Relaxed structures from a DFT study of these cases:
- an O vacancy with added H near the interface of nitrided SiO2 on the polar faces of 4H-SiC
- an O vacancy near the interface of nitrided SiO2 on the polar faces of 4H-SiC

They can include metastable forms and reference structures, such as a clean host or a free molecule. Learned potentials proposed many of the starting structures, and made any amorphous part.

A periodic cell (C83H4N13O61Si122, charge -1), relaxed in r2SCAN:
283
Lattice="11.0972 0 0 -0.4268 11.089 0 -0.4669 -0.38 26.8402" pbc="T T T"
C 7.99 0.71 0.546
C 2.029 2.058 0.717
C 6.333 6.569 0.748
C 3.316 7.297 0.708
C 0.238 7.949 0.684
C 10.135 2.943 0.798
N 5.013 1.386 0.924
C 1.224 5.061 0.865
N 8.384 8.801 0.883
N 5.417 9.572 0.88
N 10.552 10.976 0.899
N 7.106 3.622 0.957
N 4.196 4.293 0.964
N 9.257 5.831 1.005
N 2.46 10.257 0.952
Si 7.112 10.018 1.25
Si 9.735 1.141 1.303
Si 6.688 1.917 1.34
Si 3.762 2.6 1.347
Si 5.044 7.854 1.304
Si 2.015 8.553 1.332
Si 10.058 9.291 1.279
Si 1.586 0.329 1.361
Si 0.772 3.334 1.419
Si 8.786 4.143 1.421
Si 5.852 4.817 1.364
Si 2.956 5.525 1.416
Si 8.037 7.082 1.359
Si 4.149 10.764 1.36
Si -0.148 6.255 1.46
C 9.691 1.141 3.213
C 6.717 1.87 3.237
C 4.995 7.795 3.219
C 2.002 8.506 3.235
C 10.135 9.244 3.204
C 7.137 10.039 3.187
C 1.584 0.384 3.254
C 3.718 2.602 3.253
C 0.751 3.341 3.292
C 8.837 4.096 3.294
C 5.862 4.848 3.264
C 2.888 5.571 3.293
C -0.113 6.294 3.315
C 7.985 7.068 3.257
C 4.149 10.745 3.253
Si 8.846 10.493 3.838
Si 6.284 0.152 3.872
Si 3.294 0.881 3.886
Si 0.306 1.612 3.88
Si 8.413 2.363 3.881
Si 5.433 3.111 3.876
Si 2.46 3.839 3.905
Si 10.553 4.569 3.915
Si 7.558 5.342 3.9
Si 4.591 6.075 3.893
Si 1.599 6.794 3.902
Si 9.692 7.544 3.89
Si 6.706 8.306 3.855
Si 3.716 9.018 3.869
Si 0.729 9.744 3.869
C 6.281 0.148 5.779
C 3.295 0.883 5.786
C 0.305 1.615 5.777
C 8.417 2.359 5.78
C 5.438 3.106 5.777
C 2.452 3.842 5.795
C 10.553 4.577 5.799
C 7.561 5.334 5.792
C 4.586 6.071 5.789
C 1.593 6.799 5.798
C 9.692 7.544 5.786
C 6.702 8.291 5.77
C 3.715 9.015 5.779
C 0.731 9.744 5.773
C 8.842 10.488 5.752
Si 1.586 0.378 6.393
Si 9.694 1.118 6.387
Si 6.711 1.871 6.406
Si 3.734 2.611 6.402
Si 0.74 3.343 6.402
Si 8.836 4.094 6.397
Si 5.857 4.834 6.411
Si 2.881 5.571 6.408
Si -0.124 6.312 6.403
Si 7.983 7.058 6.409
Si 5 7.792 6.41
Si 2.012 8.521 6.418
Si 10.122 9.265 6.404
Si 7.134 10.007 6.399
Si 4.146 10.739 6.408
C 1.588 0.373 8.278
C 9.693 1.113 8.272
C 6.709 1.872 8.302
C 3.737 2.612 8.287
C 0.74 3.345 8.288
C 8.83 4.098 8.276
C 5.852 4.83 8.306
C 2.881 5.571 8.293
C -0.13 6.317 8.286
C 7.985 7.053 8.309
C 4.996 7.786 8.308
C 2.009 8.519 8.321
C 10.122 9.268 8.303
C 7.131 10.003 8.299
C 4.144 10.736 8.31
Si -0.114 -0.097 8.931
Si 7.989 0.638 8.93
Si 5.001 1.375 8.936
Si 2.038 2.088 8.885
Si 10.096 2.847 8.864
Si 7.134 3.602 8.932
Si 4.148 4.336 8.944
Si 1.167 5.104 8.889
Si 9.271 5.813 8.929
Si 6.276 6.555 8.941
Si 0.295 8.03 8.949
Si 8.415 8.78 8.936
Si 5.424 9.503 8.943
Si 3.292 7.288 8.954
Si 2.433 10.244 8.952
C 2.046 2.077 10.75
C 10.088 2.845 10.717
C -0.108 -0.089 10.841
C 7.99 0.642 10.831
C 4.995 1.374 10.835
C 7.14 3.606 10.831
C 1.167 5.115 10.754
C 9.273 5.809 10.836
C 6.277 6.553 10.841
C 8.417 8.787 10.834
C 5.416 9.492 10.847
C 4.149 4.337 10.857
C 3.282 7.279 10.865
C 0.281 8.026 10.862
C 2.425 10.237 10.867
Si 0.734 3.343 11.156
Si 9.71 1.152 11.439
Si 6.702 1.881 11.444
Si 8.867 4.072 11.442
Si 7.992 7.056 11.441
Si 1.591 0.402 11.504
Si 3.707 2.609 11.464
Si 5.867 4.83 11.481
Si 2.847 5.549 11.494
Si -0.12 6.285 11.493
Si 4.988 7.759 11.497
Si 1.986 8.503 11.492
Si 10.12 9.288 11.48
Si 7.122 10.007 11.457
Si 4.142 10.733 11.465
C 0.734 3.337 12.882
C 9.726 1.179 13.34
C 6.685 1.891 13.314
C 7.998 7.066 13.307
C 7.112 10.017 13.345
C 3.69 2.619 13.375
C 8.901 4.058 13.366
C 5.904 4.839 13.397
C 2.826 5.511 13.436
C 4.968 7.73 13.422
C 1.967 8.492 13.379
C 10.113 9.32 13.393
C 4.138 10.718 13.357
C 1.593 0.423 13.498
C -0.129 6.261 13.451
Si 0.359 1.846 13.906
Si 8.406 2.365 13.936
Si 2.214 3.743 13.898
Si -0.374 4.391 13.911
Si 7.661 5.34 13.934
Si 3.682 8.989 13.94
Si 6.257 0.167 13.953
Si 3.335 0.895 14.01
Si 5.425 3.135 13.998
Si 9.674 7.592 13.972
Si 6.699 8.272 13.978
Si 8.805 10.561 13.954
Si 4.553 5.969 14.068
Si 1.565 6.738 14.097
Si 0.719 9.749 14.082
C 0.736 3.307 15.204
O 7.94 5.469 15.549
H 6.71 8.268 15.459
O 3.64 0.975 15.633
O 8.39 2.194 15.576
O 3.481 8.946 15.563
O 8.556 10.745 15.59
N 6.303 0.414 15.695
O 4.558 5.683 15.708
N 9.492 7.793 15.683
N 5.382 3.11 15.758
N 0.735 9.433 15.83
N 1.624 6.798 15.875
Si 7.923 0.757 16.212
Si 5.059 1.47 16.3
H 0.721 3.281 16.293
Si 2.131 8.438 16.312
Si 8.972 6.336 16.451
O 10.346 5.457 16.697
Si -0.629 8.793 16.717
Si 5.017 4.499 16.753
Si 0.597 6.262 17.198
O 6.125 5.171 17.738
O 0.018 7.694 17.732
O 7.913 0.864 17.789
O 3.91 3.922 17.831
O 8.213 6.774 17.776
O 2.594 8.403 17.835
O 9.767 9.711 17.847
O 4.902 1.511 17.91
O 1.121 5.654 18.624
Si 6.87 6.349 18.568
O 5.946 7.675 18.701
Si 3.992 2.581 18.762
O 0.264 0.667 18.87
O 2.51 1.977 18.968
Si 7.608 0.384 19.3
O 6.013 10.341 19.326
Si 10.003 10.476 19.255
Si 2.459 8.842 19.376
O 2.052 10.408 19.351
Si 1.72 0.732 19.59
O 8.985 -0.257 19.81
Si 5.529 8.834 19.764
O 7.436 5.821 19.974
O 3.937 8.785 20.009
O 7.41 1.738 20.149
Si 0.66 6.366 20.061
O 1.409 7.832 20.096
O 4.644 2.78 20.206
O 10.117 6.21 20.18
O -0.381 9.809 20.587
Si 8.776 5.526 20.845
O 8.88 3.892 20.937
O 6.248 8.447 21.142
O 1.447 0.837 21.195
Si 7.877 2.694 21.391
O 1.197 5.637 21.395
Si 5.075 2.566 21.751
Si 0.226 10.657 21.863
O 6.494 3.337 21.958
O 5.45 1.017 22.124
O 7.633 10.349 22.201
O 8.534 6.13 22.308
O 8.62 1.791 22.517
Si 6.603 9.151 22.537
O 3.83 2.893 22.701
O 10.54 0.052 22.794
O 1.268 9.878 22.827
Si 8.975 0.291 23.022
Si 1.283 5.738 23.007
O 5.31 9.787 23.255
Si 5.279 0.214 23.521
O 1.77 4.301 23.524
Si 4.945 5.771 23.508
O 2.225 6.93 23.515
O 7.276 8.1 23.503
Si 7.716 6.56 23.641
O -0.142 6.059 23.703
O 3.723 0.204 23.878
Si 3.155 3.606 23.992
O 6.544 5.566 24.034
Si 2.065 10.309 24.188
O 4.62 7.191 24.492
O 8.638 -0.007 24.597
O 4.217 4.619 24.618
O 6.147 0.85 24.762
Si 3.081 7.477 24.772
O 8.708 6.645 24.906
O 2.644 9.027 24.953
O 2.624 2.507 25.076
Si 10.163 6.048 25.102
O 1.518 0.085 25.152
O -0.068 2.12 25.213
O 8.269 2.359 25.35
Si 7.6 0.86 25.504
O 9.973 4.463 25.473
Si 1.418 1.62 25.673
Si 9.734 2.902 25.813
O 2.623 6.697 26.141
O -0.186 7.109 26.127
H 5.867 6.169 26.487
H 0.807 4.684 26.615

A periodic cell (C83H4N13O61Si122, charge -1), relaxed in r2SCAN:
283
Lattice="11.0972 0 0 -0.4268 11.089 0 -0.4669 -0.38 26.8402" pbc="T T T"
H 7.104 6.586 0.301
C 6.024 6.399 0.35
C 7.986 0.722 0.539
C 0.343 7.976 0.64
C 2.019 2.052 0.717
C 3.288 7.283 0.708
C 10.135 2.934 0.774
N 8.371 8.87 0.833
N 5.407 9.555 0.847
N 5.006 1.373 0.918
N 7.08 3.598 0.925
C 1.198 5.069 0.867
N 9.263 5.755 0.941
N 2.472 10.267 0.943
N 10.567 10.972 0.901
N 4.14 4.246 0.962
Si 5.027 7.826 1.222
Si 7.103 10.026 1.23
Si 9.753 1.127 1.293
Si 6.681 1.904 1.338
Si 5.795 4.758 1.312
Si 2.032 8.565 1.323
Si 10.085 9.234 1.312
Si 1.577 0.324 1.362
Si 3.739 2.57 1.361
Si 0.758 3.346 1.417
Si 8.774 4.119 1.399
Si 2.917 5.506 1.422
Si 4.148 10.755 1.358
Si -0.182 6.336 1.482
Si 8.66 7.279 1.612
C 9.69 1.148 3.203
C 6.717 1.865 3.23
C 5.862 4.846 3.214
C 5.007 7.775 3.155
C 2.006 8.507 3.226
C 10.157 9.295 3.239
C 7.14 10.039 3.172
C 4.158 10.739 3.247
C 1.599 0.388 3.253
C 3.717 2.591 3.257
C 0.75 3.335 3.286
C 8.834 4.096 3.274
C 2.894 5.565 3.289
C -0.081 6.278 3.336
C 7.951 7.058 3.304
Si 9.721 7.558 3.824
Si 6.7 8.303 3.834
Si 3.726 9.007 3.838
Si 8.855 10.503 3.836
Si 6.29 0.147 3.865
Si 3.301 0.873 3.886
Si 0.309 1.607 3.873
Si 8.416 2.364 3.868
Si 5.434 3.107 3.857
Si 2.457 3.834 3.901
Si 10.557 4.57 3.906
Si 7.551 5.337 3.878
Si 4.601 6.069 3.865
Si 1.608 6.79 3.902
Si 0.739 9.759 3.879
C 6.286 0.149 5.773
C 3.302 0.88 5.786
C 0.309 1.612 5.774
C 8.421 2.359 5.771
C 5.441 3.11 5.763
C 2.454 3.841 5.791
C 10.553 4.574 5.794
C 7.562 5.329 5.776
C 4.594 6.069 5.769
C 1.604 6.8 5.798
C 9.705 7.547 5.771
C 6.703 8.294 5.756
C 3.727 9.008 5.76
C 0.746 9.745 5.78
C 8.843 10.489 5.752
Si 1.592 0.377 6.391
Si 9.697 1.117 6.38
Si 6.715 1.872 6.394
Si 3.738 2.61 6.393
Si 0.74 3.343 6.395
Si 8.838 4.093 6.386
Si 5.863 4.835 6.398
Si 2.888 5.572 6.398
Si -0.123 6.318 6.389
Si 7.998 7.06 6.382
Si 5.009 7.789 6.397
Si 2.023 8.52 6.412
Si 10.127 9.258 6.391
Si 7.137 10.006 6.391
Si 4.153 10.734 6.397
C 1.592 0.375 8.28
C 9.696 1.114 8.269
C 6.711 1.872 8.296
C 3.742 2.612 8.283
C 0.743 3.345 8.286
C 8.832 4.098 8.271
C 5.855 4.83 8.3
C 2.888 5.57 8.288
C -0.124 6.316 8.281
C 7.988 7.052 8.296
C 5 7.784 8.302
C 2.016 8.519 8.32
C 10.127 9.269 8.3
C 7.133 10.002 8.296
C 4.147 10.733 8.305
Si -0.111 -0.098 8.925
Si 7.991 0.638 8.922
Si 5.004 1.374 8.928
Si 2.042 2.089 8.88
Si 10.099 2.848 8.858
Si 7.137 3.602 8.923
Si 4.152 4.335 8.937
Si 1.171 5.105 8.881
Si 9.274 5.815 8.918
Si 6.281 6.555 8.93
Si 3.296 7.286 8.948
Si 0.298 8.03 8.94
Si 8.419 8.779 8.925
Si 5.427 9.501 8.936
Si 2.437 10.243 8.947
C 2.05 2.078 10.749
C 10.09 2.846 10.715
C -0.105 -0.088 10.84
C 7.991 0.642 10.828
C 4.996 1.373 10.834
C 7.141 3.606 10.828
C 1.171 5.115 10.753
C 9.275 5.81 10.832
C 6.279 6.553 10.837
C 8.418 8.787 10.83
C 5.417 9.491 10.846
C 4.151 4.336 10.857
C 3.284 7.278 10.866
C 0.284 8.026 10.86
C 2.428 10.236 10.869
Si 0.736 3.344 11.152
Si 9.712 1.153 11.432
Si 6.703 1.881 11.439
Si 8.868 4.074 11.435
Si 7.994 7.056 11.434
Si 7.123 10.008 11.45
Si 1.594 0.403 11.499
Si 3.709 2.607 11.461
Si 5.868 4.83 11.476
Si 2.85 5.549 11.492
Si -0.118 6.285 11.486
Si 4.99 7.759 11.493
Si 1.987 8.502 11.49
Si 10.121 9.288 11.473
Si 4.143 10.733 11.463
C 0.736 3.337 12.88
C 9.726 1.179 13.338
C 6.685 1.892 13.316
C 7.998 7.066 13.305
C 7.111 10.018 13.344
C 3.691 2.618 13.38
C 8.901 4.059 13.365
C 5.904 4.839 13.399
C 2.828 5.511 13.445
C 4.969 7.731 13.425
C 1.966 8.491 13.385
C 10.113 9.319 13.391
C 4.137 10.718 13.363
C 1.594 0.424 13.503
C -0.13 6.261 13.453
Si 0.359 1.846 13.903
Si 8.408 2.366 13.931
Si 2.214 3.742 13.898
Si -0.374 4.391 13.906
Si 7.66 5.341 13.93
Si 3.682 8.989 13.944
Si 8.806 10.561 13.945
Si 6.256 0.168 13.951
Si 3.336 0.895 14.017
Si 5.424 3.136 13.998
Si 9.673 7.592 13.967
Si 6.7 8.273 13.974
Si 4.557 5.971 14.07
Si 1.563 6.736 14.099
Si 0.715 9.751 14.08
C 0.734 3.307 15.202
H 6.714 8.27 15.456
O 3.642 0.979 15.647
O 8.391 2.194 15.575
O 7.933 5.47 15.551
O 3.477 8.943 15.572
O 8.558 10.742 15.586
N 6.302 0.416 15.701
O 4.575 5.692 15.72
N 9.488 7.791 15.685
N 5.381 3.113 15.766
N 0.725 9.436 15.835
N 1.615 6.798 15.89
Si 7.926 0.755 16.199
Si 5.061 1.475 16.31
H 0.717 3.281 16.292
Si 2.12 8.441 16.309
Si 8.972 6.332 16.446
O 10.343 5.453 16.706
Si -0.639 8.794 16.717
Si 5.027 4.502 16.755
Si 0.582 6.27 17.21
O -0.003 7.698 17.748
O 7.922 0.851 17.78
O 6.144 5.152 17.757
O 8.236 6.756 17.794
O 2.563 8.415 17.843
O 4.916 1.534 17.932
O 3.922 3.941 17.852
O 9.752 9.716 17.851
Si 6.894 6.33 18.575
O 1.075 5.66 18.657
O 5.957 7.65 18.711
Si 4.002 2.602 18.781
O 0.275 0.668 18.859
O 2.523 1.985 18.983
Si 10 10.488 19.249
Si 7.606 0.375 19.282
O 6.024 10.318 19.329
Si 2.444 8.846 19.381
O 2.062 10.418 19.39
Si 1.722 0.743 19.594
O 8.99 -0.227 19.824
Si 5.524 8.816 19.754
O 7.451 5.816 19.998
O 3.931 8.761 19.997
O 7.368 1.729 20.128
Si 0.66 6.367 20.101
O 1.4 7.839 20.122
O 4.604 2.835 20.256
O 10.122 6.217 20.342
O -0.384 9.822 20.583
O 8.927 3.843 20.898
Si 8.76 5.475 20.898
O 1.428 0.864 21.195
O 6.2 8.416 21.151
Si 7.903 2.662 21.356
O 1.292 5.627 21.4
Si 5.126 2.636 21.777
O 6.559 3.386 21.924
Si 0.222 10.67 21.857
O 5.43 1.082 22.149
O 7.695 10.226 22.229
O 8.369 5.915 22.404
O 8.594 1.719 22.474
Si 6.577 9.111 22.544
O 10.547 0.042 22.81
O 4.043 3.168 22.829
O 1.283 9.89 22.802
Si 8.976 0.242 23.03
Si 1.382 5.785 23.008
O 5.31 9.821 23.24
O 2.437 6.931 23.438
Si 5.285 0.248 23.535
O 7.105 7.973 23.506
O 1.9 4.394 23.612
O -0.035 6.141 23.684
Si 7.691 6.508 23.744
O 3.723 0.231 23.861
Si 3.232 3.662 24.134
Si 2.054 10.348 24.168
O 6.566 5.56 24.422
O 8.615 -0.021 24.596
O 6.154 0.883 24.761
O 4.653 7.269 24.775
Si 3.056 7.519 24.808
O 8.81 6.752 24.856
O 2.633 9.057 24.924
O 4.215 4.625 24.969
O 1.505 0.112 25.121
O 2.664 2.485 25.076
Si 10.24 6.089 25.086
O -0.034 2.177 25.19
O 8.298 2.368 25.308
Si 5.236 5.836 25.319
O 9.98 4.497 25.381
Si 7.611 0.878 25.52
Si 1.421 1.634 25.692
Si 9.751 2.937 25.801
O 2.569 6.684 26.118
O -0.105 7.152 26.081
H 0.789 4.691 26.617

A periodic cell (C83H4N13O61Si122, charge -1), relaxed in r2SCAN:
283
Lattice="11.0972 0 0 -0.4268 11.089 0 -0.4669 -0.38 26.8402" pbc="T T T"
C 7.994 0.709 0.546
C 2.051 2.062 0.709
C 3.312 7.289 0.719
C 0.212 7.951 0.684
C 10.148 2.944 0.787
C 6.31 6.567 0.801
N 5.017 1.386 0.924
N 7.097 3.631 0.948
C 1.218 5.068 0.865
N 8.374 8.803 0.88
N 5.414 9.566 0.882
N 2.462 10.25 0.94
N 10.554 10.975 0.896
N 4.198 4.303 0.963
N 9.25 5.826 0.992
Si 9.741 1.141 1.302
Si 6.686 1.922 1.345
Si 7.971 7.062 1.332
Si 5.077 7.81 1.295
Si 2.009 8.546 1.325
Si 10.04 9.287 1.288
Si 7.105 10.006 1.251
Si 1.591 0.326 1.356
Si 3.777 2.61 1.36
Si 0.779 3.339 1.415
Si 8.79 4.151 1.415
Si 5.854 4.89 1.387
Si 2.952 5.525 1.424
Si 4.156 10.752 1.363
Si -0.168 6.256 1.459
C 1.585 0.386 3.249
C 9.689 1.142 3.211
C 6.716 1.87 3.239
C 4.978 7.805 3.235
C 1.995 8.506 3.231
C 10.129 9.248 3.208
C 7.133 10.038 3.188
C 3.72 2.603 3.259
C 0.753 3.341 3.288
C 8.835 4.095 3.289
C 5.856 4.836 3.29
C 2.886 5.572 3.298
C -0.117 6.296 3.315
C 7.994 7.07 3.263
C 4.144 10.746 3.255
Si 6.701 8.297 3.849
Si 8.84 10.492 3.837
Si 6.281 0.15 3.87
Si 3.294 0.882 3.885
Si 0.305 1.613 3.876
Si 8.412 2.364 3.879
Si 5.434 3.112 3.886
Si 2.46 3.84 3.907
Si 10.55 4.57 3.91
Si 7.555 5.349 3.898
Si 4.593 6.08 3.898
Si 1.594 6.795 3.9
Si 9.684 7.544 3.891
Si 3.711 9.017 3.872
Si 0.724 9.744 3.865
C 6.278 0.146 5.78
C 3.292 0.884 5.787
C 0.303 1.615 5.775
C 8.415 2.359 5.779
C 5.435 3.101 5.786
C 2.45 3.842 5.797
C 10.551 4.576 5.797
C 7.56 5.332 5.795
C 4.582 6.07 5.796
C 1.59 6.799 5.798
C 9.693 7.545 5.791
C 6.699 8.29 5.772
C 3.707 9.018 5.786
C 0.728 9.745 5.771
C 8.839 10.488 5.753
Si 1.583 0.378 6.39
Si 9.691 1.117 6.384
Si 6.708 1.868 6.406
Si 3.731 2.609 6.403
Si 0.738 3.343 6.399
Si 8.834 4.093 6.394
Si 5.855 4.832 6.409
Si 2.879 5.572 6.408
Si -0.126 6.313 6.401
Si 7.982 7.057 6.406
Si 4.996 7.793 6.408
Si 2.008 8.522 6.417
Si 10.119 9.264 6.401
Si 7.13 10.005 6.396
Si 4.142 10.739 6.408
C 1.585 0.372 8.278
C 9.691 1.112 8.271
C 6.708 1.87 8.305
C 3.734 2.611 8.29
C 0.736 3.344 8.289
C 8.828 4.096 8.276
C 5.85 4.829 8.308
C 2.878 5.569 8.295
C -0.132 6.315 8.287
C 7.982 7.051 8.31
C 4.993 7.785 8.31
C 2.004 8.518 8.323
C 10.12 9.267 8.304
C 7.128 10.002 8.3
C 4.141 10.736 8.312
Si -0.117 -0.099 8.928
Si 7.987 0.636 8.927
Si 4.998 1.374 8.934
Si 2.035 2.087 8.883
Si 10.093 2.845 8.862
Si 7.132 3.6 8.929
Si 4.145 4.335 8.941
Si 1.164 5.102 8.887
Si 9.268 5.812 8.926
Si 6.273 6.554 8.938
Si 0.291 8.028 8.947
Si 8.413 8.778 8.933
Si 5.421 9.502 8.94
Si 2.43 10.242 8.949
Si 3.288 7.287 8.951
C 2.043 2.075 10.749
C 10.085 2.842 10.717
C -0.111 -0.091 10.84
C 7.988 0.639 10.831
C 4.992 1.372 10.835
C 7.137 3.603 10.831
C 1.164 5.112 10.755
C 9.27 5.807 10.836
C 6.275 6.551 10.841
C 8.414 8.785 10.834
C 5.414 9.49 10.847
C 4.146 4.335 10.857
C 3.279 7.276 10.866
C 0.278 8.023 10.863
C 2.422 10.234 10.868
Si 0.731 3.34 11.154
Si 9.708 1.15 11.436
Si 6.699 1.878 11.44
Si 8.864 4.07 11.438
Si 7.989 7.054 11.437
Si 1.588 0.4 11.499
Si 3.703 2.606 11.46
Si 5.864 4.828 11.477
Si 2.843 5.547 11.491
Si -0.123 6.282 11.49
Si 4.985 7.757 11.493
Si 1.983 8.5 11.49
Si 10.117 9.287 11.477
Si 7.12 10.005 11.453
Si 4.139 10.73 11.461
C 0.731 3.333 12.881
C 9.723 1.176 13.34
C 6.683 1.887 13.312
C 7.996 7.064 13.306
C 7.11 10.013 13.344
C 3.686 2.615 13.373
C 8.897 4.056 13.366
C 5.901 4.836 13.396
C 2.822 5.508 13.436
C 4.966 7.726 13.421
C 1.965 8.487 13.381
C 10.111 9.318 13.393
C 4.135 10.713 13.356
C 1.589 0.42 13.496
C -0.133 6.258 13.452
Si 6.255 0.162 13.945
Si 0.356 1.843 13.904
Si 8.403 2.362 13.932
Si 2.211 3.74 13.895
Si -0.378 4.387 13.908
Si 7.658 5.338 13.93
Si 3.681 8.985 13.937
Si 3.33 0.89 14.003
Si 5.421 3.131 13.99
Si 9.672 7.591 13.967
Si 6.696 8.269 13.975
Si 8.803 10.559 13.951
Si 4.55 5.966 14.06
Si 1.56 6.732 14.095
Si 0.718 9.747 14.077
C 0.733 3.304 15.203
O 7.937 5.469 15.548
H 6.708 8.265 15.456
O 3.632 0.968 15.629
O 8.384 2.193 15.574
O 3.485 8.935 15.564
O 8.553 10.742 15.591
N 6.3 0.407 15.69
O 4.55 5.679 15.704
N 9.495 7.793 15.682
N 5.376 3.102 15.753
N 0.739 9.43 15.828
N 1.616 6.79 15.882
Si 7.919 0.756 16.203
Si 5.053 1.459 16.286
H 0.718 3.279 16.292
Si 2.131 8.43 16.305
Si 8.97 6.338 16.444
Si 5.009 4.491 16.737
O 10.336 5.455 16.712
Si -0.624 8.793 16.712
Si 0.587 6.262 17.205
O 6.117 5.165 17.725
O 0.008 7.694 17.74
O 7.903 0.87 17.784
O 3.907 3.916 17.827
O 8.206 6.783 17.769
O 2.588 8.394 17.833
O 9.792 9.729 17.842
O 4.891 1.494 17.898
Si 6.86 6.348 18.541
O 1.092 5.659 18.648
Si 3.996 2.571 18.745
O 5.924 7.665 18.694
O 0.259 0.688 18.905
O 2.515 1.984 18.998
Si 7.603 0.371 19.286
O 6.003 10.332 19.311
O 2.046 10.412 19.337
Si 10.01 10.48 19.257
Si 2.444 8.845 19.364
Si 1.723 0.735 19.608
Si 5.512 8.832 19.746
O 8.979 -0.275 19.789
O 7.413 5.819 19.954
O 3.921 8.777 20.008
Si 0.641 6.382 20.079
O 1.391 7.848 20.098
O 7.39 1.709 20.159
O 4.685 2.771 20.177
O 10.098 6.221 20.243
O -0.382 9.811 20.594
O 8.884 3.857 20.846
Si 8.743 5.49 20.826
O 6.217 8.447 21.135
O 1.476 0.814 21.219
Si 7.89 2.683 21.369
O 1.222 5.679 21.414
Si 5.109 2.541 21.717
O 6.508 3.353 21.942
Si 0.236 10.641 21.879
O 5.474 1.011 22.131
O 7.617 10.412 22.142
O 8.39 5.95 22.32
O 8.645 1.813 22.51
Si 6.639 9.183 22.499
O 3.858 2.958 22.626
O 10.544 0.046 22.796
O 1.269 9.844 22.846
Si 8.979 0.304 23.011
Si 1.329 5.776 23.028
O 5.352 9.771 23.272
O 7.406 8.141 23.401
Si 5.313 0.201 23.53
O 1.777 4.31 23.516
O 2.47 6.829 23.479
Si 7.566 6.542 23.595
O -0.07 6.17 23.732
O 3.748 0.187 23.837
Si 3.167 3.612 23.932
Si 2.115 10.271 24.183
O 4.247 4.691 24.427
O 8.62 -0.045 24.566
Si 5.593 5.645 24.578
O 6.164 0.86 24.763
O 8.624 6.538 24.824
O 4.793 7.111 24.77
Si 3.194 7.406 24.811
O 2.772 8.974 24.876
O 2.685 2.519 25.037
Si 10.118 6.053 25.08
O 1.6 0.074 25.156
O -0.013 2.112 25.203
O 8.326 2.313 25.332
O 6.625 4.592 25.268
O 10.019 4.449 25.41
Si 7.624 0.834 25.515
Si 1.476 1.62 25.671
Si 9.777 2.895 25.802
H 6.438 3.953 25.974
O 2.601 6.671 26.135
O -0.278 7.134 26.115
H 0.8 4.698 26.615
